Relaxed structures from a DFT study of Gd on Ga's site in Ga3AlAs4 (P-43m)

They can include metastable forms and reference structures, such as a clean host or a free molecule. Learned potentials proposed many of the starting structures, and made any amorphous part.

A periodic cell (Al6As24Ga17Gd), relaxed in r2SCAN with forces of up to 0.12 eV/Å left:
48
Lattice="-5.6712 -5.6712 5.6712 -5.6712 5.6712 5.6712 -5.6712 0 -11.3425" pbc="T T T"
As -9.954 -1.459 -7.055
As -7.221 1.24 -6.954
Ga -8.463 -2.859 -5.69
Al -5.673 -0.057 -5.622
Ga -8.555 2.81 -5.648
As -9.81 -4.409 -4.372
As -4.24 1.397 -4.258
As -7.082 -1.458 -4.208
As -9.948 1.407 -4.228
Gd -11.351 -2.776 -2.813
Ga -5.667 -2.831 -2.775
Ga -2.834 -0.02 -2.838
Ga -8.436 0.057 -2.834
Ga -11.343 2.841 -2.832
As -4.248 -1.408 -1.392
As -12.736 1.407 -1.437
As -7.035 1.46 -1.416
As -9.922 4.252 -1.415
As -9.746 -1.238 -1.24
Al -5.667 0.004 0.004
Ga -8.508 2.831 -0.008
Ga -8.451 -2.84 0.056
Al -11.326 0.058 0.054
As -12.729 -1.457 1.382
As -4.242 1.403 1.409
As -7.089 4.262 1.39
As -7.062 -1.4 1.454
As -9.925 1.467 1.463
Ga -11.311 -2.832 2.804
Ga -14.127 -0.064 2.826
Ga -2.886 -0.071 2.84
Ga -8.501 0.019 2.835
Ga -5.668 2.843 2.775
Ga -5.696 -2.838 2.865
As -9.944 -1.395 4.216
As -7.08 1.469 4.206
As -4.253 4.219 4.21
As -7.099 -4.276 4.255
As -12.766 1.402 4.26
Ga -8.557 -2.841 5.61
Al -5.681 0.059 5.616
Al -5.666 5.62 5.626
Al -11.344 0.004 5.666
Ga -8.5 2.831 5.674
As -7.25 -1.25 6.909
As -9.968 1.456 7.084
As -7.086 4.25 7.085
Ga -8.564 0.052 8.499

A periodic cell (Al6As24Ga17Gd, charge +2), relaxed in r2SCAN with forces of up to 0.18 eV/Å left:
48
Lattice="-5.6712 -5.6712 5.6712 -5.6712 5.6712 5.6712 -5.6712 0 -11.3425" pbc="T T T"
Al -5.664 -0.001 -11.309
Ga -8.472 -0.019 -8.509
As -9.865 -1.461 -7.089
As -7.08 1.407 -7.098
Ga -8.479 -2.923 -5.666
Al -5.671 -0.013 -5.694
Ga -8.536 2.747 -5.676
As -7.058 -1.464 -4.274
As -9.949 -4.23 -4.228
As -9.949 1.343 -4.217
As -4.264 1.368 -4.228
As -12.739 4.23 -4.245
Ga -8.413 -0.009 -2.855
Ga -5.69 2.828 -2.889
Ga -5.667 -2.83 -2.786
Gd -11.373 -2.215 -2.8
Ga -2.832 -0.057 -2.837
Ga -11.34 2.811 -2.831
As -12.73 1.334 -1.452
As -4.242 -1.433 -1.397
As -7.05 1.426 -1.399
As -9.934 4.234 -1.427
As -9.56 -1.206 -1.019
Al -5.661 -0.027 0.014
Ga -8.516 2.83 -0.035
Ga -8.378 -2.966 0.146
Al -11.367 0.031 0.114
As -12.82 -1.453 1.407
As -4.254 1.391 1.427
As -7.096 4.234 1.4
As -7.022 -1.413 1.497
As -9.899 1.46 1.451
Ga -14.218 -0.004 2.828
Ga -8.498 -0.001 2.833
Ga -5.664 2.844 2.793
Ga -5.656 -2.852 2.881
As -7.076 -4.307 4.229
As -9.989 -1.414 4.164
As -12.752 1.386 4.246
As -7.104 1.448 4.234
As -4.274 4.218 4.276
Ga -8.632 -2.961 5.511
Al -5.624 0.018 5.568
Al -11.345 -0.033 5.654
Ga -8.488 2.831 5.701
As -7.435 -1.216 6.686
As -9.963 1.432 7.064
Ga -8.592 -0.001 8.504

A periodic cell (Al6As24Ga17Gd, charge -2), relaxed in r2SCAN:
48
Lattice="-5.6712 -5.6712 5.6712 -5.6712 5.6712 5.6712 -5.6712 0 -11.3425" pbc="T T T"
Ga -8.457 0.051 -8.363
As -6.917 1.552 -7.244
As -9.946 -1.439 -7.003
Ga -8.407 -3.083 -5.768
Ga -8.434 2.706 -5.769
Al -5.805 0.031 -5.714
As -9.893 -4.404 -4.286
As -9.964 1.441 -4.307
As -7.111 -1.487 -4.249
As -4.305 1.303 -4.218
Gd -10.225 -1.732 -3.821
Ga -11.328 2.836 -2.882
Ga -5.708 -2.836 -2.78
Ga -2.859 -0.04 -2.787
Ga -8.458 0.09 -2.65
As -12.668 1.316 -1.519
As -7.136 -4.271 -1.394
As -4.299 -1.409 -1.36
As -9.98 4.263 -1.401
As -7.044 1.504 -1.339
As -9.835 -1.426 -1.143
Ga -8.579 2.863 0.028
Ga -8.499 -2.907 0.149
Al -11.322 -0.015 0.07
Al -5.7 -0.013 0.064
As -12.775 -1.483 1.391
As -7.118 4.275 1.412
As -7.082 -1.427 1.497
As -1.456 -1.398 1.454
As -9.963 1.436 1.47
As -4.259 1.36 1.462
Ga -11.333 -2.835 2.789
Ga -14.164 -0.071 2.83
Ga -8.555 -0.019 2.839
Ga -5.664 2.863 2.783
Ga -5.682 -2.831 2.908
As -9.974 -1.421 4.235
As -7.176 1.522 4.167
As -4.248 4.199 4.241
As -7.111 -4.288 4.29
Al -5.842 0.128 5.581
Ga -8.581 -2.854 5.666
Al -11.371 -0.001 5.664
Ga -8.549 2.857 5.725
Al -5.671 5.603 5.652
As -7.223 -1.37 6.969
As -9.983 1.426 7.106
Ga -8.562 -0.028 8.456

A periodic cell (Al6As24Ga17Gd, charge -2, atomic moments summing to 0.9 μB), relaxed in r2SCAN:
48
Lattice="-5.6712 -5.6712 5.6712 -5.6712 5.6712 5.6712 -5.6712 0 -11.3425" pbc="T T T"
Ga -8.431 0.05 -8.372
As -6.91 1.562 -7.248
As -9.96 -1.399 -7.039
Ga -8.446 2.688 -5.753
Ga -8.451 -3.079 -5.74
Al -5.794 0.048 -5.717
As -9.936 -4.478 -4.258
As -9.953 1.389 -4.262
As -7.095 -1.424 -4.221
As -4.29 1.348 -4.237
Gd -10.195 -1.771 -3.894
Ga -11.326 2.839 -2.87
Ga -5.717 -2.824 -2.781
Ga -2.865 -0.012 -2.792
Ga -8.419 0.092 -2.635
As -12.691 1.327 -1.504
As -7.14 -4.275 -1.407
As -4.294 -1.412 -1.364
As -9.981 4.256 -1.372
As -7.021 1.514 -1.325
As -9.847 -1.404 -1.205
Ga -8.577 2.851 0.043
Ga -8.488 -2.875 0.109
Al -11.338 -0.016 0.055
Al -5.678 -0.004 0.07
As -12.784 -1.483 1.392
As -1.469 -1.424 1.447
As -7.127 4.272 1.419
As -7.08 -1.428 1.487
As -9.979 1.437 1.474
As -4.236 1.38 1.458
Ga -11.326 -2.825 2.794
Ga -14.183 -0.099 2.845
Ga -8.553 -0.01 2.841
Ga -5.664 2.855 2.775
Ga -5.681 -2.833 2.905
As -9.966 -1.425 4.248
As -7.172 1.529 4.167
As -4.254 4.183 4.246
As -7.104 -4.286 4.291
Al -5.838 0.114 5.561
Ga -8.557 -2.846 5.664
Al -11.384 0 5.663
Ga -8.561 2.835 5.725
Al -5.685 5.572 5.657
As -7.208 -1.356 6.985
As -9.998 1.418 7.107
Ga -8.565 -0.031 8.469

A periodic cell (Al6As24Ga17Gd, charge -4), relaxed in r2SCAN:
48
Lattice="-5.6712 -5.6712 5.6712 -5.6712 5.6712 5.6712 -5.6712 0 -11.3425" pbc="T T T"
Ga -8.436 0.06 -8.381
As -6.917 1.57 -7.224
As -9.91 4.211 -7.091
Ga -8.511 -3.33 -5.663
Al -5.766 0.082 -5.681
Ga -8.468 2.676 -5.731
Al -11.348 5.579 -5.655
As -9.976 1.397 -4.271
As -7.021 -1.312 -4.154
As -4.251 1.381 -4.236
Gd -9.976 -1.747 -4.109
As -10.255 -4.522 -3.963
Ga -5.702 -2.793 -2.797
Ga -2.867 -0.011 -2.773
Ga -11.345 2.822 -2.843
Ga -8.386 0.093 -2.615
As -12.685 1.247 -1.52
As -7.141 -4.265 -1.426
As -9.872 -1.481 -1.319
As -4.296 -1.4 -1.338
As -7.032 1.553 -1.304
As -9.982 4.25 -1.349
Al -11.296 -0.069 0.001
Ga -8.49 -2.834 0.073
Al -5.677 0.022 0.071
Ga -8.595 2.86 0.07
As -12.79 -1.463 1.382
As -1.478 -1.443 1.446
As -4.225 1.411 1.445
As -7.135 4.278 1.437
As -7.077 -1.412 1.462
As -9.989 1.403 1.461
Ga -11.333 -2.812 2.785
Ga -14.222 -0.08 2.823
Ga -8.55 -0.019 2.827
Ga -5.655 2.872 2.793
Ga -5.669 -2.807 2.899
As -9.963 -1.416 4.246
As -7.206 1.554 4.165
As -7.087 -4.282 4.293
As -4.327 -1.327 4.255
Al -5.849 0.126 5.512
Ga -8.526 -2.816 5.664
Al -11.402 -0.007 5.652
Ga -8.585 2.846 5.745
As -7.101 -1.418 6.985
As -10.004 1.388 7.102
Ga -8.517 -0.078 8.408

A periodic cell (Al6As24Ga17Gd, charge -4, atomic moments summing to 1 μB), relaxed in r2SCAN with forces of up to 0.15 eV/Å left:
48
Lattice="-5.6712 -5.6712 5.6712 -5.6712 5.6712 5.6712 -5.6712 0 -11.3425" pbc="T T T"
Ga -8.434 0.039 -8.35
As -6.906 1.54 -7.224
As -9.941 -1.426 -7.021
Ga -8.389 -3.14 -5.772
Ga -8.452 2.679 -5.755
Al -5.793 0.011 -5.703
Al -11.332 5.576 -5.671
As -9.944 -4.41 -4.256
As -7.075 -1.513 -4.268
As -9.996 1.413 -4.318
As -4.309 1.296 -4.208
Gd -10.076 -1.668 -3.91
Ga -11.336 2.817 -2.883
Ga -5.723 -2.869 -2.788
Ga -2.869 -0.046 -2.763
Ga -8.404 0.1 -2.613
As -12.675 1.243 -1.554
As -7.159 -4.304 -1.401
As -4.328 -1.428 -1.352
As -9.985 4.242 -1.378
As -7.021 1.53 -1.267
As -9.878 -1.476 -1.175
Ga -8.512 -2.916 0.134
Al -11.338 -0.059 0.052
Al -5.692 -0.02 0.099
Ga -8.587 2.858 0.057
As -12.802 -1.496 1.406
As -7.129 4.261 1.439
As -7.086 -1.463 1.499
As -1.472 -1.418 1.451
As -9.984 1.403 1.461
As -4.233 1.358 1.471
Ga -11.336 -2.838 2.806
Ga -14.214 -0.094 2.823
Ga -8.562 -0.038 2.824
Ga -5.669 2.832 2.792
Ga -5.662 -2.849 2.918
As -7.205 1.505 4.16
As -4.244 4.181 4.236
As -7.096 -4.309 4.3
As -9.966 -1.439 4.259
Al -5.835 0.118 5.537
Ga -8.544 -2.865 5.667
Al -11.393 -0.022 5.66
Ga -8.565 2.838 5.725
As -7.131 -1.427 6.96
As -9.994 1.385 7.099
Ga -8.531 -0.096 8.401

A periodic cell (Al6As24Ga17Gd, charge -4, atomic moments summing to 2 μB), relaxed in r2SCAN:
48
Lattice="-5.6712 -5.6712 5.6712 -5.6712 5.6712 5.6712 -5.6712 0 -11.3425" pbc="T T T"
As -7.137 -1.431 -9.872
Ga -8.431 0.039 -8.333
As -6.895 1.539 -7.225
Ga -8.394 -3.13 -5.723
Al -5.764 0.015 -5.711
Ga -8.453 2.657 -5.745
Al -11.332 5.554 -5.658
As -7.051 -1.467 -4.259
As -9.989 1.344 -4.33
As -9.975 -4.472 -4.203
As -4.278 1.321 -4.222
Gd -10.068 -1.709 -3.964
Ga -11.318 2.787 -2.89
Ga -5.729 -2.847 -2.777
Ga -2.848 -0.028 -2.773
Ga -8.375 0.091 -2.603
As -12.706 1.254 -1.54
As -7.17 -4.296 -1.411
As -4.304 -1.432 -1.358
As -9.981 4.203 -1.369
As -6.998 1.529 -1.257
As -9.902 -1.444 -1.206
Ga -8.52 -2.887 0.093
Al -11.372 -0.056 0.057
Al -5.663 -0.023 0.096
Ga -8.576 2.85 0.081
As -12.807 -1.507 1.415
As -7.11 4.272 1.428
As -7.1 -1.455 1.473
As -10.009 1.406 1.464
As -4.21 1.363 1.467
Ga -11.322 -2.838 2.809
Ga -14.212 -0.13 2.846
Ga -8.567 -0.017 2.825
Ga -5.661 2.833 2.78
Ga -5.683 -2.837 2.9
As -7.228 1.542 4.152
As -4.244 4.164 4.241
As -7.079 -4.306 4.304
As -9.959 -1.432 4.263
As -4.312 -1.398 4.299
Al -5.875 0.114 5.496
Al -11.39 0.002 5.65
Ga -8.533 -2.864 5.657
Ga -8.575 2.849 5.749
As -7.143 -1.412 6.968
As -10.003 1.392 7.108
Ga -8.554 -0.102 8.414

A periodic cell (Al6As24Ga17Gd, charge -3, atomic moments summing to 0.5 μB), relaxed in r2SCAN:
48
Lattice="-5.6712 -5.6712 5.6712 -5.6712 5.6712 5.6712 -5.6712 0 -11.3425" pbc="T T T"
Ga -8.449 0.062 -8.367
As -6.916 1.559 -7.235
As -9.964 -1.394 -7.038
Ga -8.448 2.698 -5.751
Ga -8.442 -3.1 -5.748
Al -5.797 0.04 -5.707
As -9.982 1.439 -4.292
As -9.952 -4.428 -4.232
As -7.066 -1.465 -4.238
As -4.295 1.328 -4.224
Gd -10.132 -1.697 -3.928
Ga -11.335 2.852 -2.87
Ga -5.702 -2.845 -2.786
Ga -2.871 -0.024 -2.777
Ga -8.444 0.085 -2.64
As -12.679 1.318 -1.512
As -7.141 -4.276 -1.402
As -4.301 -1.415 -1.352
As -9.979 4.265 -1.374
As -7.037 1.506 -1.329
As -9.868 -1.463 -1.203
Al -11.319 -0.032 0.043
Ga -8.582 2.852 0.041
Ga -8.497 -2.885 0.125
Al -5.691 -0.007 0.072
As -12.783 -1.471 1.39
As -1.469 -1.399 1.449
As -7.131 4.277 1.422
As -7.078 -1.434 1.491
As -9.967 1.413 1.467
As -4.25 1.381 1.458
Ga -11.337 -2.829 2.789
Ga -14.189 -0.08 2.836
Ga -8.554 -0.028 2.838
Ga -5.668 2.863 2.785
Ga -5.673 -2.836 2.909
As -9.975 -1.428 4.246
As -7.185 1.528 4.166
As -4.249 4.196 4.245
As -7.103 -4.291 4.295
Al -5.84 0.135 5.566
Ga -8.558 -2.842 5.671
Al -11.385 -0.004 5.662
Ga -8.556 2.846 5.734
Al -5.67 5.591 5.666
As -7.175 -1.383 6.985
As -9.99 1.408 7.103
Ga -8.545 -0.046 8.45

A periodic cell (Al6As24Ga17Gd, charge -1, atomic moments summing to 0.4 μB), relaxed in r2SCAN with forces of up to 0.12 eV/Å left:
48
Lattice="-5.6712 -5.6712 5.6712 -5.6712 5.6712 5.6712 -5.6712 0 -11.3425" pbc="T T T"
As -9.939 -1.453 -7.063
As -7.196 1.244 -6.952
Ga -8.45 -2.872 -5.711
Ga -8.545 2.797 -5.656
Al -5.659 -0.069 -5.625
As -9.823 -4.393 -4.393
As -4.234 1.396 -4.271
As -12.738 4.241 -4.267
As -7.068 -1.481 -4.221
As -9.936 1.395 -4.236
Gd -11.349 -2.767 -2.816
Ga -5.655 -2.843 -2.776
Ga -8.427 0.036 -2.839
Ga -2.828 -0.019 -2.849
Ga -11.331 2.82 -2.846
As -12.725 1.392 -1.454
As -4.244 -1.397 -1.401
As -7.029 1.463 -1.428
As -9.92 4.246 -1.43
As -9.738 -1.25 -1.236
Ga -8.434 -2.846 0.044
Al -5.662 0.006 -0.006
Al -11.312 0.063 0.047
Ga -8.502 2.84 -0.018
As -12.727 -1.447 1.368
As -7.045 -1.401 1.448
As -4.226 1.391 1.398
As -7.08 4.272 1.381
As -9.908 1.464 1.455
Ga -11.309 -2.824 2.782
Ga -14.138 -0.053 2.802
Ga -2.861 -0.067 2.836
Ga -8.493 0.003 2.826
Ga -5.66 2.835 2.752
Ga -5.679 -2.834 2.864
As -7.083 -4.285 4.243
As -9.944 -1.4 4.21
As -12.762 1.386 4.248
As -7.078 1.47 4.191
As -4.246 4.199 4.198
Ga -8.545 -2.85 5.598
Al -5.671 0.068 5.596
Al -5.656 5.606 5.607
Al -11.334 0.003 5.657
Ga -8.488 2.842 5.659
As -7.232 -1.257 6.879
As -9.956 1.459 7.074
Ga -8.553 0.033 8.476

A periodic cell (Al6As24Ga17Gd, charge +1, atomic moments summing to 0.6 μB), relaxed in r2SCAN with forces of up to 0.12 eV/Å left:
48
Lattice="-5.6712 -5.6712 5.6712 -5.6712 5.6712 5.6712 -5.6712 0 -11.3425" pbc="T T T"
As -9.901 -1.458 -7.068
As -7.137 1.329 -7.046
Ga -8.473 -2.898 -5.673
Al -5.672 -0.036 -5.664
Ga -8.546 2.768 -5.665
Al -11.335 5.649 -5.67
As -9.902 -4.299 -4.276
As -12.748 4.232 -4.255
As -7.07 -1.46 -4.245
As -9.951 1.37 -4.223
As -4.253 1.376 -4.241
Ga -5.666 -2.825 -2.78
Gd -11.366 -2.427 -2.795
Ga -8.416 0.028 -2.849
Ga -2.832 -0.047 -2.838
Ga -11.343 2.826 -2.831
As -4.241 -1.426 -1.389
As -12.734 1.364 -1.445
As -7.034 1.442 -1.412
As -9.927 4.234 -1.419
As -9.605 -1.198 -1.086
Al -5.663 -0.017 0.013
Ga -8.509 2.82 -0.024
Ga -8.398 -2.921 0.117
Al -11.346 0.046 0.091
As -12.785 -1.45 1.391
As -4.25 1.394 1.422
As -7.093 4.245 1.387
As -7.036 -1.414 1.484
As -9.913 1.466 1.461
Ga -11.342 -2.831 2.783
Ga -2.839 -0.052 2.833
Ga -14.186 -0.033 2.825
Ga -8.499 0.006 2.832
Ga -5.669 2.85 2.783
Ga -5.668 -2.841 2.881
As -7.086 -4.296 4.238
As -9.97 -1.413 4.18
As -12.758 1.39 4.247
As -7.089 1.46 4.212
As -4.266 4.218 4.249
Ga -8.609 -2.917 5.547
Al -5.654 0.039 5.584
Al -11.342 -0.018 5.654
Ga -8.492 2.819 5.689
As -7.38 -1.216 6.759
As -9.969 1.441 7.078
Ga -8.587 0.022 8.505

A periodic cell (Al6As24Ga17Gd, charge -1, atomic moments summing to 0.5 μB), relaxed in r2SCAN:
48
Lattice="-5.6712 -5.6712 5.6712 -5.6712 5.6712 5.6712 -5.6712 0 -11.3425" pbc="T T T"
Ga -8.436 0.047 -8.374
As -6.904 1.562 -7.262
As -9.943 -1.435 -7.005
Ga -8.422 -3.048 -5.758
Ga -8.431 2.695 -5.769
Al -5.797 0.042 -5.726
As -9.863 -4.46 -4.313
As -9.937 1.385 -4.275
As -7.142 -1.446 -4.237
As -4.296 1.323 -4.231
Gd -10.334 -1.844 -3.757
Ga -11.319 2.826 -2.88
Ga -5.716 -2.811 -2.783
Ga -2.852 -0.028 -2.801
Ga -8.441 0.088 -2.649
As -12.685 1.331 -1.507
As -7.131 -4.265 -1.401
As -4.289 -1.407 -1.372
As -9.978 4.253 -1.395
As -7.029 1.501 -1.34
As -9.817 -1.369 -1.142
Ga -8.567 2.857 0.03
Ga -8.486 -2.897 0.133
Al -11.346 0.005 0.082
Al -5.685 -0.011 0.062
As -12.773 -1.496 1.394
As -1.451 -1.419 1.45
As -7.113 4.271 1.409
As -7.083 -1.42 1.492
As -4.244 1.363 1.458
As -9.974 1.457 1.473
Ga -11.322 -2.836 2.795
Ga -14.15 -0.095 2.847
Ga -8.556 -0.003 2.839
Ga -5.66 2.854 2.774
Ga -5.685 -2.823 2.902
As -9.968 -1.417 4.236
As -7.162 1.519 4.168
As -4.256 4.184 4.244
As -7.108 -4.278 4.284
Al -5.837 0.109 5.579
Al -5.684 5.589 5.641
Ga -8.583 -2.859 5.653
Al -11.37 0.005 5.665
Ga -8.549 2.845 5.714
As -7.271 -1.332 6.961
As -9.989 1.436 7.11
Ga -8.586 -0.012 8.484

A periodic cell (Al12As48Ga35Gd), relaxed in r2SCAN:
96
Lattice="5.6712 11.3425 5.6712 5.6712 5.6712 -11.3425 -5.6712 11.3425 -5.6712" pbc="T T T"
Ga -0.001 14.177 -14.176
As 1.41 15.601 -12.758
As 4.253 18.428 -12.758
Ga 2.831 14.18 -11.343
Al -0.022 16.963 -11.296
Al 5.666 17.005 -11.343
Ga 2.883 19.852 -11.29
As 4.107 10.064 -10.071
As 1.39 12.785 -9.937
As -1.43 15.561 -9.891
As 4.255 15.589 -9.924
As 1.411 18.423 -9.93
As 7.078 18.417 -9.924
As 4.284 21.276 -9.898
Gd 5.675 8.494 -8.493
Ga -2.826 11.339 -8.514
Ga 2.789 11.383 -8.512
Ga 0.002 14.173 -8.505
Ga 5.672 14.169 -8.506
Ga 2.835 17.008 -8.508
Ga 5.669 19.836 -8.505
Ga 2.833 22.686 -8.499
Ga 8.501 22.679 -8.509
As 1.419 9.915 -7.091
As -1.379 12.741 -7.113
As 4.252 12.754 -7.085
As 1.419 15.589 -7.092
As 7.085 15.59 -7.087
As 4.256 18.418 -7.088
As 1.412 21.265 -7.088
As 7.057 21.266 -7.11
As 4.252 24.103 -7.083
As 4.085 6.923 -6.932
As 7.248 10.09 -6.929
Al -0.016 5.672 -5.655
Al 0.009 11.332 -5.673
Ga -2.783 14.165 -5.72
Ga 2.834 14.174 -5.67
Ga 8.508 14.18 -5.665
Al 0 16.998 -5.681
Al 5.67 17.004 -5.669
Ga 2.834 19.839 -5.682
Ga 8.46 19.843 -5.716
Al 5.665 22.682 -5.673
Ga 2.782 8.492 -5.616
Al 5.681 11.388 -5.622
As -4.1 12.597 -4.413
As -1.384 9.894 -4.266
As 4.255 9.92 -4.257
As 1.417 12.75 -4.255
As -1.414 15.592 -4.254
As 4.253 15.591 -4.253
As 9.928 15.6 -4.253
As 1.421 18.408 -4.276
As 7.081 18.424 -4.252
As 4.252 21.26 -4.266
As 1.384 7.074 -4.21
As 7.084 12.793 -4.214
Ga 0.024 19.841 -2.87
Ga 2.828 5.658 -2.826
Ga -0.005 8.505 -2.824
Ga 5.668 8.5 -2.835
Ga -2.786 11.289 -2.842
Ga 2.827 11.326 -2.833
Ga 0.004 14.171 -2.835
Ga 5.639 14.17 -2.808
Ga 2.832 17.003 -2.838
Ga 8.443 16.952 -2.828
Ga -2.776 17.066 -2.829
Ga 5.663 19.846 -2.838
As 1.429 21.236 -1.459
As 1.409 4.245 -1.406
As -1.434 7.114 -1.44
As 4.251 7.079 -1.416
As 1.412 9.918 -1.41
As 4.234 12.739 -1.409
As 1.416 15.59 -1.412
As 7.036 15.569 -1.393
As 4.251 18.419 -1.421
As -1.375 18.469 -1.413
Al 0.013 22.631 -0.05
Al -0.018 5.709 -0.041
Ga 2.835 8.499 0.002
Al 5.665 11.334 0
Ga 2.827 14.164 0.008
Ga 8.496 14.17 0.004
Al 0.009 17.016 0
Ga 2.838 19.842 -0.006
As 1.415 7.079 1.415
As 4.253 9.92 1.415
As 7.082 12.748 1.418
As 4.245 15.587 1.421
As 1.418 18.433 1.418
Ga 2.833 11.334 2.834
Ga 5.67 14.17 2.837
As 4.255 12.749 4.255

A periodic cell (Al6As24Ga17Gd), relaxed in HSE06 with forces of up to 0.12 eV/Å left:
48
Lattice="-5.6712 -5.6712 5.6712 -5.6712 5.6712 5.6712 -5.6712 0 -11.3425" pbc="T T T"
As -7.236 1.226 -6.937
Ga -8.46 -2.856 -5.695
Al -5.673 -0.062 -5.619
Ga -8.556 2.813 -5.644
As -9.792 -4.426 -4.391
As -4.242 1.399 -4.258
As -7.085 -1.456 -4.206
As -9.948 1.407 -4.23
Gd -11.351 -2.782 -2.816
Ga -5.667 -2.831 -2.779
Ga -2.834 -0.017 -2.838
Ga -8.438 0.059 -2.83
Ga -11.342 2.838 -2.833
As -4.249 -1.408 -1.396
As -12.736 1.407 -1.437
As -7.035 1.459 -1.416
As -9.922 4.247 -1.416
As -9.734 -1.231 -1.225
Al -5.665 0.004 0.004
Ga -8.505 2.833 -0.006
Ga -8.447 -2.839 0.061
Al -11.323 0.061 0.057
As -12.728 -1.453 1.385
As -4.243 1.406 1.409
As -7.088 4.263 1.394
As -7.06 -1.4 1.456
As -9.922 1.468 1.462
Ga -11.313 -2.831 2.805
Ga -14.126 -0.065 2.829
Ga -2.888 -0.072 2.837
Ga -8.502 0.018 2.835
Ga -5.668 2.843 2.779
Ga -5.694 -2.836 2.864
As -9.946 -1.397 4.215
As -7.083 1.469 4.207
As -4.251 4.219 4.209
As -7.097 -4.274 4.254
As -4.284 -1.456 4.284
As -12.764 1.405 4.262
Ga -8.56 -2.84 5.606
Al -5.684 0.06 5.614
Al -5.667 5.615 5.622
Al -11.344 0.004 5.666
Ga -8.502 2.833 5.673
As -7.265 -1.239 6.895
As -9.969 1.456 7.084
As -7.086 4.246 7.086
Ga -8.565 0.055 8.496

A periodic cell (Al6As24Ga17Gd, charge +2), relaxed in HSE06 with forces of up to 0.13 eV/Å left:
48
Lattice="-5.6712 -5.6712 5.6712 -5.6712 5.6712 5.6712 -5.6712 0 -11.3425" pbc="T T T"
Ga -8.471 -0.015 -8.494
As -9.87 -1.473 -7.091
As -7.055 1.416 -7.117
As -9.948 4.199 -7.061
Ga -8.495 -2.934 -5.659
Al -5.684 -0.014 -5.693
Ga -8.519 2.737 -5.684
As -7.058 -1.483 -4.276
As -9.973 -4.219 -4.21
As -9.946 1.364 -4.216
As -4.267 1.363 -4.237
As -12.737 4.25 -4.244
Ga -8.413 -0.01 -2.871
Ga -5.69 2.815 -2.887
Ga -5.664 -2.843 -2.788
Gd -11.361 -2.208 -2.802
Ga -2.83 -0.048 -2.838
Ga -11.343 2.822 -2.832
As -12.733 1.352 -1.454
As -4.24 -1.432 -1.402
As -7.067 1.421 -1.395
As -9.939 4.25 -1.431
As -9.546 -1.19 -1.014
Al -16.992 0.001 0.032
Al -5.661 -0.025 0.007
Ga -8.526 2.839 -0.038
Ga -8.375 -2.962 0.145
Al -11.382 0.021 0.099
As -12.816 -1.464 1.412
As -9.906 1.445 1.432
As -4.252 1.382 1.426
As -7.094 4.232 1.404
As -7.017 -1.405 1.496
Ga -14.221 0.001 2.813
Ga -8.501 0.001 2.833
Ga -5.664 2.83 2.794
Ga -5.657 -2.863 2.879
As -7.073 -4.31 4.239
As -9.996 -1.409 4.166
As -12.756 1.378 4.243
As -7.101 1.434 4.25
Ga -8.632 -2.955 5.515
Al -5.608 0.014 5.58
Al -11.347 -0.028 5.659
Ga -8.48 2.84 5.705
As -7.443 -1.199 6.687
As -9.949 1.427 7.061
Ga -8.597 -0.003 8.523

A periodic cell (Al6As24Ga17Gd, charge -2), relaxed in HSE06:
48
Lattice="-5.6712 -5.6712 5.6712 -5.6712 5.6712 5.6712 -5.6712 0 -11.3425" pbc="T T T"
Ga -8.429 0.055 -8.362
As -6.895 1.575 -7.257
As -9.954 -1.393 -7.018
Ga -8.445 2.682 -5.752
Ga -8.451 -3.097 -5.742
Al -5.8 0.049 -5.72
As -9.944 1.367 -4.261
As -9.953 -4.471 -4.248
As -7.121 -1.418 -4.233
As -4.288 1.344 -4.239
Gd -10.206 -1.769 -3.898
Ga -11.316 2.839 -2.875
Ga -5.725 -2.816 -2.796
Ga -2.865 -0.018 -2.792
Ga -8.411 0.091 -2.624
As -12.681 1.322 -1.515
As -7.135 -4.273 -1.415
As -4.301 -1.416 -1.369
As -9.978 4.255 -1.37
As -7.014 1.524 -1.317
As -9.853 -1.405 -1.208
Ga -8.486 -2.877 0.103
Al -11.342 -0.016 0.058
Al -5.679 -0.008 0.069
Ga -8.576 2.852 0.05
As -12.785 -1.488 1.394
As -7.121 4.276 1.417
As -7.079 -1.432 1.488
As -1.468 -1.422 1.453
As -9.981 1.433 1.475
As -4.239 1.375 1.46
Ga -11.318 -2.824 2.794
Ga -14.183 -0.096 2.842
Ga -8.548 -0.008 2.841
Ga -5.664 2.858 2.775
Ga -5.67 -2.826 2.909
As -9.96 -1.421 4.249
As -7.175 1.537 4.169
As -7.098 -4.284 4.281
As -4.255 4.182 4.253
Al -5.851 0.114 5.563
Ga -8.56 -2.856 5.659
Al -11.383 0.003 5.658
Ga -8.564 2.843 5.728
Al -5.689 5.574 5.656
As -7.217 -1.363 6.985
As -9.998 1.416 7.106
Ga -8.569 -0.033 8.472

A periodic cell (Al6As24Ga17Gd, charge -4), relaxed in HSE06:
48
Lattice="-5.6712 -5.6712 5.6712 -5.6712 5.6712 5.6712 -5.6712 0 -11.3425" pbc="T T T"
Ga -8.434 0.075 -8.37
As -6.899 1.591 -7.238
As -9.909 4.207 -7.081
Ga -8.513 -3.344 -5.661
Al -5.774 0.093 -5.688
Ga -8.465 2.664 -5.731
Al -11.35 5.583 -5.656
As -9.965 1.376 -4.264
As -7.036 -1.306 -4.163
As -4.245 1.38 -4.239
Gd -9.983 -1.744 -4.121
As -10.267 -4.519 -3.957
Ga -5.715 -2.792 -2.805
Ga -2.867 -0.019 -2.774
Ga -11.336 2.819 -2.846
Ga -8.376 0.09 -2.602
As -12.68 1.247 -1.525
As -7.132 -4.273 -1.43
As -9.881 -1.486 -1.329
As -4.305 -1.406 -1.343
As -7.03 1.568 -1.295
As -9.986 4.257 -1.349
Al -11.302 -0.072 0.001
Ga -8.483 -2.837 0.061
Al -5.682 0.018 0.066
Ga -8.599 2.869 0.078
As -12.794 -1.469 1.384
As -4.229 1.405 1.443
As -7.127 4.276 1.44
As -7.079 -1.415 1.462
As -1.476 -1.437 1.458
As -9.995 1.4 1.459
Ga -11.327 -2.812 2.784
Ga -14.222 -0.075 2.821
Ga -8.547 -0.016 2.828
Ga -5.651 2.87 2.797
Ga -5.664 -2.803 2.901
As -9.957 -1.415 4.247
As -7.21 1.563 4.17
As -7.085 -4.283 4.283
As -4.325 -1.32 4.263
Al -5.856 0.126 5.512
Ga -8.526 -2.825 5.659
Al -11.398 -0.01 5.653
Ga -8.585 2.855 5.751
As -7.104 -1.424 6.986
As -9.999 1.387 7.104
Ga -8.518 -0.082 8.414
